Calculated properties

Hf₃TiS₃Se₅ (space group Pm), 2D form, 1-layer | HSE06+D3(BJ) | theoretical E_g 1.01 eV
(110)-oriented FeCo₄Pt₅ surface (space group Pmmm), 8.6 Å slab | DFT-PBEsol | theoretical E_g 0.00 eV
SnSe₅ (space group C2/m), 2D form, 2-layer slab | HSE06+D3 | theoretical E_g 1.07 eV
In₃AlGa₂As₃Sb₃ (space group P31m) | DFT-r2SCAN | theoretical E_g 0.20 eV
(100)-oriented SrNi₂ZnF₈ surface (space group Cmmm), 10.2 Å slab | DFT-HSE06 | theoretical E_g 4.78 eV
(0001)-oriented Au₆Zn₈Ga surface (space group R-3), 10.7 Å slab | GAM | theoretical E_g 0.00 eV
(100)-oriented Ta₃Nb₂Fe surface (space group Cmmm), 9.0 Å slab | DFT-HSE06 | theoretical E_g 0.00 eV
Pt, (10-10)-oriented film, approximately 10 Å thick, with Ag on the outermost Pt sites | WC | theoretical E_g 0.00 eV
(101)-oriented scheelite-type LiBiF₄ surface, 14.3 Å slab | PBEsol+D3(BJ) | theoretical E_g 4.82 eV
(100)-oriented Cs₄RhO₄ surface (space group I4/m), 8.6 Å slab | DFT-HSE06 (remark: not the ground state) | theoretical E_g 1.85 eV
Sr2Rh (space group Fm-3m), (110) surface, 10.2 Å film | HISS | theoretical E_g 0.00 eV
(100)-oriented BaPt₂Zn₂ surface (space group I4/mmm), 8.6 Å slab | DFT-HSE06 | theoretical E_g 0.00 eV
BeZnSe₂ (space group Pmc2₁) | DFT-HSE06 | theoretical E_g 3.42 eV
(11-20)-oriented TiSiC₂ surface (space group R3m), 4.8 Å slab | DFT-HSE06 | theoretical E_g 0.35 eV
IrRhPt₄Al₈ (space group P2/m) | HSEsol | theoretical E_g 0.00 eV
TaSnSe₄ (space group C2/m) | HSE06+D3(BJ) | theoretical E_g 0.00 eV